According to r2SCAN+rVV10 on rev-vdW-DF2 geometries, an ordered monolayer of the sulfonic acid C12H26O3S (R-SO3H → RSO3* + ½ H2, R = dodecyl) on unmodified copper (111) (5.21 molecules/nm², 2 per cell) (remark: not checked against measurements) has a reaction energy per molecule relative to the uncoated surface and gas-phase molecules (negative = favorable) of -2.19 eV and a work function of the bare surface of 4.95 eV.

According to B2GP-PLYP-D3(BJ)//ωB97X-D3(BJ), the Si⁻ + NiPr2 channel in DEA to Si(NiPr2) in the gas phase (remark: not checked against measurements) has a 0 K thermochemical threshold energy of 2.63 eV.

At the HSE06 level, V_In in InGaZnO4 (No. 10) (Ga and Zn ordered in rows, charge -1, spin 1, on the In site with 6 O at a mean 2.19 Å, about C2h symmetry, nucleus: Ga with 5 O at 1.87 to 2.17 Å, 3.7 Å from the atom with the most spin, mean of 4 alike) (remark: this charge is never the stable one; the isotropic part lacks core polarization) shows a smallest-magnitude principal value of the ⁶⁹Ga hyperfine tensor of -1.06 MHz, a ⁶⁹Ga A-tensor eigenvalue of intermediate magnitude of -1.64 MHz and a largest-magnitude principal value of the ⁶⁹Ga hyperfine tensor of -1.69 MHz.

According to ωB97M-V/SMD//B3LYP-D4, Si–Si bond cleavage in the silicon cluster model Si(SiH3)F2-SiH3 by HF and acetic acid in aqueous solution (3 extra explicit H2O, [preassociated etchant] = 1 M, associative mechanism) (remark: this method missed its lab check; rough, as its top isn't a saddle; B3LYP-D4 and ωB97M-V disagree, so the saddle may be misplaced) has a Gibbs energy of activation at 25 °C taken as the largest increase from the reactants or any preceding minimum of 73.0 kJ mol⁻¹ and a log10 of the reaction rate per bond in 1/s from the Eyring equation at 25 °C with the preassociated etchant complex at 1 M of 0.0.

According to RPBE + harmonic transition-state theory on rescaled rev-vdW-DF2 geometries and vibrations, diffusion of H toward the bulk at the Al/Sc-terminated Al3Sc(111) surface (the most weakly bound atom of an adsorbed layer of 10.3 H atoms/nm² (9 per cell), with the others left on the surface, from its most stable site on the surface to that up to 2.15 Å deep, no tunneling) (remark: not checked against measurements; the saddle leads to a state with another adatom moved) has a base-10 logarithm of the rate constant in s⁻¹ at 200 °C of 6.6, a base-10 logarithm of the rate constant in s⁻¹ at 300 °C of 7.8 and a base-10 logarithm of the rate constant in s⁻¹ at 400 °C of 8.5.

At the PBEsol ΔSCF on r2SCAN+rVV10 geometries level, a C atom (bonded to 3 H and Si; one of 2 alike) of intact adsorbed SiMe2(NMe2)2 on fluorinated m-HfO2(-111) slab with 18.3 F atoms per nm² of surface (coverage 0.76 × 10¹⁴ cm⁻²) (remark: not checked against measurements; the surface is metastable, as it has a lower form; a bond of the surface opens) shows a change in C 1s binding energy from that of C bonded to one Si and 3 H in bis(dimethylamino)dimethylsilane vapour of 2.43 eV.

According to harmonic transition-state theory on optB88-vdW//rev-vdW-DF2, SiI3N(C(CH3)(NCH(CH3)2))(CH(CH3)2)* → SiI2N(C(CH3)(NCH(CH3)2))(CH(CH3)2)* + I* on the Co/Si-terminated CoSi(100) surface (remark: the same calculation in rev-vdW-DF2 missed its lab check on barriers; only an estimate, as no saddle converged) has a common logarithm of the rate constant of the back reaction in s⁻¹ per site, at 300 °C and unit coverages of 4.4 and a log10 of the fraction of gas-phase collisions with the surface that lead to reaction at 300 °C of 0.0.

At the transition-state theory on r2SCAN+rVV10 level, RuO4 adsorbed on amorphous Si3N4 surface with 4.3 NH2 nm⁻² and 4.3 NH nm⁻² (surface cell area 1.16 nm²) (remark: not checked against measurements; an electron probably moves on adsorption; its electronic state is in doubt; one patch of a glass that a learned potential made; the slab has a lower form) shows an Arrhenius activation energy of molecular desorption at 250 °C of 0.91 eV, a base-10 logarithm of the Arrhenius A factor for non-dissociative desorption in s⁻¹ at 250 °C of 17.8, a decadic logarithm of the molecular desorption rate constant in s⁻¹ at 150 °C of 6.9, a decadic logarithm of the molecular desorption rate constant in s⁻¹ at 250 °C of 9.0, a decadic logarithm of the molecular desorption rate constant in s⁻¹ at 350 °C of 10.4 and a decadic logarithm of the molecular desorption rate constant in s⁻¹ at 450 °C of 11.4.

According to PBE0-D3(BJ)//ωB97X-D3(BJ), the gas-phase ion-pair formation e⁻ + NHtBu → NtBu⁺ (rearranged) + H⁻ + e⁻ (parent molecule: tert-butylaminyl radical) (remark: not checked against measurements) has a 0 K thermochemical threshold energy of 8.90 eV.

According to ωB97M-V//ωB97X-D3(BJ), the gas-phase dissociative electron attachment e⁻ + AlBr3(py) → AlBr2(py)⁻ (as loosely held pieces) + Br (py: pyridine) (remark: not checked against measurements; a ground state's spin is unsure) has a 0 K thermochemical threshold energy of 2.92 eV.

At the ωB97M-V//PBE0-D3(BJ) level, the gas-phase reaction Zn(OiPr)2 → ZnH(OiPr) + Me2CO (remark: not checked against measurements) shows a one-step enthalpy of the transition state relative to the reactants at 298 K of 133.4 kJ mol⁻¹, a single-step barrier height in Gibbs free energy at 298 K and 1 bar of 137 kJ mol⁻¹, a single-step barrier height in Gibbs free energy at 500 K and 1 bar of 138 kJ mol⁻¹ and a single-step barrier height in Gibbs free energy at 700 K and 1 bar of 139 kJ mol⁻¹.

At the rev-vdW-DF2 level, CH3C(CH2)CH3* → CH3C(CH)CH3* + H* on Ru(10-15) (remark: this method missed its lab check) shows a barrier height from the adsorbed reactant to the transition state of 0.57 eV and an apparent activation barrier, referenced to the gas-phase reactant of -1.23 eV.